First-principles data

Compound	Symmetry	System	Theory	Result
Mg2CrN3 (magnesium chromium nitride)	No. 2	-	r2SCAN	ΔE_f -0.7 eV per atom
Rb3Ca2TaO6 (rubidium calcium tantalum oxide)	No. 12	-	r2SCAN+U ΔSCF, scaled to measurement	estimated lowest 4f→5d absorption energy of Ce³⁺ 2.19 eV
La3BC2N	No. 63	(010) face	r2SCAN	vacuum work function 1.9 eV
GeTeSe	No. 81	-	r2SCAN+rVV10	shear elastic modulus 13 GPa; elastic modulus 33 GPa